First-principles data

HgCd<sub>4</sub>Mg<sub>2</sub>Se<sub>7</sub> [R3m, rhombohedral], neutral Hg-on-Mg antisite defect (site 2 of 2), 42-atom cell, from the pure elements by GGA-PBEsol → defect formation enthalpy ΔH<sub>f</sub> 2.05 eV
manganese(II) fluorosulfate [P-3, trigonal], 2D sheet, 3 layers by mTASK → magnetic moment 0.45 Bohr magnetons per atom
(1 1 0)-oriented Pd<sub>5</sub>Fe<sub>3</sub> surface [P4/mmm, tetragonal], 3.8 Å film by HSE (remark: doubtful: it includes the strain energy of another functional's geometry) → specific surface energy 1.53 J/m2
(1 0 0)-oriented BiHfMg surface [P4/nmm, tetragonal], 4.3 Å film by HSE → calculated band gap 0.00 eV
Ni<sub>3</sub>Co<sub>6</sub>MoTi<sub>2</sub> [R3m, rhombohedral] by GGA-PBEsol → lattice constant a 5.026 Å, c-axis lattice parameter 18.29 Å
ScMo2Al3In [Fmm2] by HSE → DOS within ~0.4 eV of E<sub>F</sub> 0.361 states/eV per atom, G<sub>H</sub> 86.71 GPa, isotropic Young's modulus in the Voigt–Reuss–Hill (VRH) scheme 216.0 GPa, highest phonon frequency at q = 0 for the cell used in the calculation 389.2 cm^-1, ΔE<sub>mix</sub> vs. I4/mmm ScMo<sub>2</sub>Al<sub>4</sub> and I4/mmm ScMo<sub>2</sub>In<sub>4</sub> 19.91 meV atom⁻¹, ν (Hill average) 0.246
CuAuSr<sub>2</sub> [P2<sub>1</sub>/m, monoclinic] by r2SCAN+SOC → DOS within ~0.2 eV of E<sub>F</sub> 0.537 states/eV per atom
Bi<sub>2</sub>CuPd<sub>9</sub> [P4/mmm, tetragonal], neutral Cu-on-Bi antisite defect, 24-atom cell, from the pure elements by MACE-MPA-0 (machine-learned potential) → defect formation enthalpy ΔH<sub>f</sub> 1.13 eV
Mo3W3Al8 [Amm2] by GGA-PBEsol → DOS within ~0.4 eV of E<sub>F</sub> 0.666 states/eV per atom
Mo<sub>3</sub>V, thin (010)-oriented layer, about 9 Å thick ({110} on the underlying cubic axes), with Ta for the outermost V by HSE → work function Φ 4.77 eV
LaCoGeN [P4/nmm] by GGA-PBEsol → DOS within ~0.2 eV of E<sub>F</sub> 0.520 states/eV per atom, G<sub>H</sub> 69.09 GPa, isotropic Young's modulus in the Voigt–Reuss–Hill (VRH) scheme 179.1 GPa, C<sub>11</sub> 208.0 GPa, C<sub>12</sub> 109.4 GPa, C<sub>13</sub> 104.8 GPa
Pt<sub>14</sub>CoMo [P4/mmm, tetragonal], neutral Pt monovacancy (site 3 of 5), 32-atom cell by r²SCAN → average outward movement of the atoms coordinating the defect site -0.041 Å, maximum host-atom displacement 0.084 Å
(10-10)-oriented Cu<sub>4</sub>Ag<sub>5</sub> surface [P31m, trigonal], 4.1 Å film by HSE (remark: doubtful: it includes the strain energy of another functional's geometry) → specific surface energy 1.03 J/m2
CrSeI [Pmmn, orthorhombic], 2D sheet, 1 layer by r2SCAN+rVV10+SOC → CBM depth below vacuum 5.37 eV
CoFe<sub>5</sub>Hf<sub>6</sub> [Immm, orthorhombic] by MACE-MPA-0 (machine-learned potential) → formation energy from the elements -0.34 eV atom⁻¹
Sc<sub>2</sub>YN [R-3m, rhombohedral], neutral Y-on-Sc antisite defect, 36-atom cell by GGA-PBEsol → DOS within ~0.4 eV of E<sub>F</sub> 0.974 states/eV per atom
(0 1 0)-oriented Gd<sub>2</sub>B<sub>3</sub>C<sub>2</sub> surface [Cmmm, orthorhombic], 13.6 Å film by MACE-MPA-0 (machine-learned potential) → specific surface energy 2.87 J/m2
(1 0 1)-oriented Co<sub>5</sub>NbTi<sub>4</sub> surface [P4/mmm, tetragonal], 11.4 Å film by GGA-PBEsol (remark: doubtful) → magnetic moment 0.25 Bohr magnetons per atom
CaSrO<sub>2</sub> [P4/mmm, tetragonal], F on the O site (next to 2 Ca and 4 Sr), 1 in 16 by GGA-PBEsol (remark: doubtful: the moment doesn't fit the electron count, so bands are partly filled on this k-mesh) → calculated width of the largest electronic gap close to E<sub>F</sub> 3.166 eV, calculated energy of the lowest unoccupied state relative to the highest occupied state 0.000 eV
Co<sub>2</sub>Ir [P-3m1, trigonal], Ni on the Co site (site 4 of 4), 4.17% Ni by r²SCAN (remark: not the ground state) → DOS within ~0.4 eV of E<sub>F</sub> 0.893 states/eV per atom, DOS spin polarization near E<sub>F</sub> -34.66 %, net magnetic moment of the simulation cell (spin only) 48.22 μB, largest local magnetic moment (spin contribution) 2.054 μB
(11-20)-oriented PtIrMg<sub>4</sub>Si<sub>2</sub> surface [P-6m2, hexagonal], 10.5 Å film by GGA-PBEsol → DOS within ~0.2 eV of E<sub>F</sub> 0.288 states/eV per atom
(1 1 0)-oriented NaBH<sub>3</sub> surface [P-1, triclinic], 11.2 Å film by DFT-LDA (remark: doubtful: it includes the strain energy of another functional's geometry) → specific surface energy 0.25 J/m2
CaAgGa4 [C2/m] by r²SCAN → atomic volume 19.7 Å³/atom
(1 0 0)-oriented Cu<sub>7</sub>Au<sub>3</sub> surface [C2/m, monoclinic], 6.6 Å film by r2SCAN+SOC → DOS within ~0.2 eV of E<sub>F</sub> 0.303 states/eV per atom
Ga<sub>4</sub>GeSb<sub>2</sub>Te [I-42m, tetragonal] by r²SCAN → lattice constant a 6.059 Å, c-axis lattice parameter 12.08 Å
(10-10)-oriented Fe<sub>4</sub>MoTa surface [P-3m1, trigonal], 12.1 Å film by r²SCAN (remark: doubtful: it includes the strain energy of another functional's geometry) → specific surface energy 2.70 J/m2
HgMg<sub>2</sub>Se<sub>3</sub> [Cc, monoclinic] by GGA-PBEsol → calculated width of the largest electronic gap close to E<sub>F</sub> 1.205 eV, calculated energy of the lowest unoccupied state relative to the highest occupied state 1.205 eV
Fe<sub>4</sub>Ti<sub>3</sub>Zr [P4/mmm, tetragonal], neutral Ti-on-Zr antisite defect, 32-atom cell, from the pure elements by OFR2 (remark: doubtful: it includes the strain energy of another functional's geometry) → defect formation enthalpy ΔH<sub>f</sub> -0.60 eV
WMo3Se5Te3 [P1] by HSE06+D3(BJ) → calculated width of the largest electronic gap close to E<sub>F</sub> 1.162 eV, calculated energy of the lowest unoccupied state relative to the highest occupied state 1.162 eV
(1 0 1)-oriented Tl<sub>2</sub>Pd surface [I4/mcm, tetragonal], 4.4 Å film by SG4 (remark: doubtful: it includes the strain energy of another functional's geometry) → specific surface energy 0.70 J/m2
YHBrI [P-3m1, trigonal], 2D sheet, 1 layer by rVV10 → cleaving energy 0.30 J/m2
Zr4Ag3AuZn8 [Imm2] by PET-OMAD-S (machine-learned potential) → bulk elastic modulus 112 GPa